Computed values

DFT (r2SCAN) gives BeGaTa in C2/m a theoretical energy band gap of 0.00 eV.